Simulation summary

Ca2OS (Pmmn, No. 59) was studied in Boltzmann equation in r2SCAN, where its wave-like tunneling fraction of the lattice thermal conductivity at 300 K calculated with r2SCAN equals 3.70 %, its r2SCAN Boltzmann-transport lattice thermal conductivity anisotropy (highest/lowest direction) at 300 K equals 1.63, its 300 K lattice thermal conductivity (LTC) in the lowest-κ direction from r2SCAN Boltzmann transport calculations equals 5.29 W/(m·K), its mean fractional phonon linewidth ⟨Γ/ω⟩ at T = 300 K from r²SCAN equals 1.6 % and its r2SCAN BTE lattice thermal conductivity at 300 K, averaged over x, y and z equals 6.77 W/(m·K).